Calculated properties

rev-vdW-DF2 run on loss of one H atom from adsorbed CH₂CNHCH₂ to the Ru(0001) surface, leaving CH₂CNHCH* and H* finished: C-H distance in the transition state (breaking bond) = 1.54 Å, magnitude of the transition state's imaginary frequency (rigid slab) = 821 cm-1, net Bader charge on the adsorbate in the transition state = -0.60 e, zero-point correction to the forward barrier = -0.17 eV
r2SCAN-D4//ωB97X-D3(BJ) run on dissociative electron capture by gaseous SiCl₃Br to give SiCl₂Br + Cl⁻ (remark: not checked against measurements) finished: thermochemical threshold energy at 0 K = 0.90 eV
r2SCAN on r2SCAN+rVV10 geometries run on hydroxylated m-ZrO₂(1̄11) slab with 4.5 bridge-bonded OH per nm² of surface, intact adsorbed HCOOH, surface coverage 0.75 nm⁻² (remark: at best metastable, as a reacted form is lower; a bond of the surface opens) finished: shift of the vacuum level by the adsorbate (relative to the adsorbate-free surface) = 0.20 eV
rev-vdW-DF2 run on cyclo[CH(CH₃)CH₂CH₂CH₂CH₂]* on Ir(211) finished: zero-point energy change on adsorption = -0.09 eV, net Bader charge on the adsorbate = 0.11 e, work function change on adsorption (one adsorbate per 1.09 nm²) = -0.84 eV, highest harmonic wavenumber of the adsorbate = 3002 cm-1
PBEsol run on NiSi2 in Fm-3m, vacancy of Si (remark: not checked against measurements) finished: relaxation volume = -8.4 Å³, slope of the formation energy with tensile biaxial strain in the (001) plane = 48 meV/%, slope of the formation energy with tensile strain under uniaxial stress along [100] = 14 meV/%
LAK on r2SCAN geometries run on amorphous In-Ga-Zn-O (In:Ga:Zn = 5:1:3), O atom (bonded to 4 In at 2.18 to 2.47 Å), quenched structure 1, no defects (remark: such values missed their lab check; a learned potential made the glass) finished: quadrupole coupling C_Q of ¹⁷O = 2.52 MHz
HSE06 on r2SCAN+rVV10 geometries run on polar orthorhombic ZrO₂ (space group 29) with cation-site Ca at 3.12% and compensating O vacancies on 1.56% of the O sublattice, Zr₃₁CaO₆₃ SQS (one configuration), (111) film strained biaxially by +3%, collective polarization reversal with role reversal of polar and spacer layers finished: computed band gap (at the transition state) = 5.3 eV
transition-state theory on r2SCAN+rVV10 run on amorphous Ta₂O₅ with 4.7×10¹⁴ OH/cm², reaction O-H* + Ru(tmm)(CO)3 → O-Ru(CO)3(tmm·H)* (Ru(tmm)(CO)3 = tricarbonyl(trimethylenemethane)ruthenium) at a full inhibitor layer of acetylacetone (enol) (bound by Hacac + OH* → C5H7O2* + H2O; 3.1 per nm²), supercell area 1.27 nm², p_gas = 10 Pa (remark: not checked against measurements; one patch of a glass that a learned potential made; the product can fall back, so it assumes a further step that takes 1 s; the slab has a lower form; with estimated vibrations) finished: log10 of the net rate per site in s⁻¹, ignoring competing reactions (150 °C) = -15.8, log10 of the net rate per site in s⁻¹, ignoring competing reactions (250 °C) = -15.5, log10 of the net rate per site in s⁻¹, ignoring competing reactions (350 °C) = -15.3
r2SCAN-D4/SMD//B3LYP-D4 run on aqueous oxidation of the Si-As bond of SiH2(OH)-AsH2 (a cluster model of arsenic-doped silicon) by HO2⁻, 3 additional explicit water molecules, 1 M etchant, stepwise oxidation (remark: this method missed its lab check) finished: Gibbs energy barrier at 25 °C (largest rise from the reactants or any minimum reached first) = 38.1 kJ/mol, log10 of the Eyring rate per bond in s⁻¹ (25 °C, 1 mol/L of etchant) = 6.1
ωB97M-V//r2SCAN+rVV10 run on SiMe4 adsorbed on bare amorphous InGaZnO4, coverage 0.86 per nm², intact (remark: not checked against measurements; one small patch, and a learned potential made the glass) finished: adsorption energy (negative if bound) = -0.82 eV
optB88-vdW//r2SCAN+rVV10 run on bare Cu(100), (dimethylamino)trimethylsilane adsorbed, 1.01 nm² cell (remark: not checked against measurements) finished: molecular adsorption energy (negative if bound) = -0.90 eV
r2SCAN ΔSCF on r2SCAN+rVV10 geometries run on a-SiO₂ with OH coverage of 4.1 nm⁻², O atom (bonded to C and Ti; one of 3 alike) of intact adsorbed Ti(OMe)4, surface coverage 0.69 nm⁻² (remark: its lab check passed, but had no case like this; one small patch, and a learned potential made the glass; the surface is metastable, as it has a lower form) finished: core-level O 1s binding energy (from the vacuum level of the adsorbate-free surface, calibrated to one measured line) = 537.17 eV, core-level O 1s binding-energy shift (relative to the substrate's own line) = -1.03 eV, initial-state part of the O 1s shift (relative to the substrate's own line) = -0.30 eV, final-state (screening) part of the O 1s shift (relative to the substrate's own line) = -0.73 eV
PBEsol on rescaled r2SCAN geometries run on molybdenum (Mo) in Im3̄m, boron interstitial, lowest-energy site, B coordinated by 6 Mo, relative to α-rhombohedral B (remark: the same calculation in r2SCAN missed its lab check on heats of solution) finished: solution energy (without zero-point energy) = 1.67 eV
r2SCAN+rVV10//rev-vdW-DF2 run on the reaction CH2N* → CH2* + N* on Si-terminated Mo3Si(110) (remark: not checked against measurements) finished: reaction energy (each species adsorbed separately) = 0.40 eV
LDA on r2SCAN+rVV10 geometries run on Al replacing Zn at the 180° (112̄0) DW in wurtzite-phase ZnO, armchair inversion domain wall, charge state q = +1, areal defect density 1/(116 Å²), flat-wall motion (remark: not checked against measurements) finished: barrier for the same area of wall without the defect = 1.039 eV
r2SCAN run on amorphous In-Ga-Zn-O (In:Ga:Zn = 4:1:1), Ga atom (bonded to 4 O; 3.73 Å from the defect) at interstitial H (charge +1; as a hydroxyl; nearest metals Zn at 2.2 Å, Zn at 2.3 Å, In at 2.7 Å, In at 2.7 Å and In at 2.8 Å) (remark: not checked against measurements; a learned potential made the glass; includes a lasting rearrangement of the glass; without the cell's charged background, about 0.2 eV higher per unit of positive charge; with the core hole its sign may differ) finished: initial-state Ga 1s binding-energy shift (relative to its element's mean in the defect-free film) = 0.14 eV, initial-state Ga 1s binding-energy shift (relative to the same atom without the defect) = 0.16 eV
ωB97M-V//ωB97X-D3(BJ) run on gaseous HfEt(NMe2)2, name: bis(dimethylamido)(ethyl)hafnium finished: Hf 5d share of the orbital emptied by vertical ionization = 64 %, Hf 6s share of the orbital emptied by vertical ionization = 30 %, root-mean-square radius of the orbital emptied by vertical ionization = 1.7 Å
r2SCAN + transition-state theory with r2SCAN vibrations run on LuAl₃ in Pm3̄m, native lutetium interstitial (remark: this method missed its lab check on diffusion in compounds; its lowest form is Lu on Al's site plus Al interstitial; a lower path may exist) finished: log10 of the defect's own diffusion coefficient in cm²/s at 300 °C = -8.2
LAK on r2SCAN geometries run on amorphous In-Ga-Zn oxide (In:Ga:Zn = 1:1:2), O atom (neighbours Zn at 1.95 Å (which has 4 O), Zn at 1.98 Å (5 O), In at 2.16 Å (6 O), Zn at 2.17 Å (5 O); H at 2.28 Å; 2.28 Å from the defect) at interstitial H (charge 0; as H on metal; nearest metals Zn at 1.7 Å, Zn at 2.3 Å, In at 2.7 Å, Ga at 2.7 Å and Zn at 3.0 Å) (remark: a learned potential made the glass; this form is never the stable one in HSE06) finished: isotropic ¹⁷O hyperfine coupling = -46.0 MHz, principal ¹⁷O hyperfine value (smallest in size) = -17.0 MHz, principal ¹⁷O hyperfine value (middle in size) = -18.0 MHz, principal ¹⁷O hyperfine value (largest in size) = -104 MHz
r2SCAN with semicore states run on amorphous In-Ga-Zn-O (In:Ga:Zn = 3:1:1), O atom (bonded to 4 In at 2.12 to 2.27 Å), quenched structure 1, no defects (remark: such values missed their lab check; a learned potential made the glass) finished: quadrupole coupling C_Q of ¹⁷O = 2.13 MHz
rev-vdW-DF2 run on the reaction Ta(HN(CH3)2)(N(CH3)2)(NH)* → Ta(N(CH3)2)(NH)* + HN(CH3)2* on N-terminated ε-TaN(10-11) (remark: this method missed its lab check) finished: activation barrier from the adsorbed reactant = 1.29 eV
HISS run on diamond cubic Si in Fd-3m, Se on Si's site next to interstitial H, net spin 0 μB at charge +1 and 1 μB at charge 0 (remark: depends on the cell's size; such barriers missed their lab check, and real ones can be far lower) finished: Marcus capture barrier (electron capture at charge +1) = 0.00 eV
CCSD(T)//ωB97X-D3(BJ) run on the gas-phase dissociation CuBr2 → CuBr + Br (remark: not checked against measurements) finished: bond dissociation energy at 0 K = 1.98 eV
ωB97M(2)//PBE0-D3(BJ) run on gas-phase reaction SnH3Et → SnH3 + Et finished: bond dissociation enthalpy at 298 K = 274.8 kJ/mol